{"compound": "Nb2PtNiSi2", "space_group": "P21/m", "method": "SCAN", "theoretical band gap Eg [eV]": 0.00}
{"compound": "Ta2Nb3P5", "space_group": "Immm", "method": "DFT-r2SCAN", "electronic DOS in a window of about ±0.2 eV centered on the Fermi energy [states/eV per atom]": 0.624}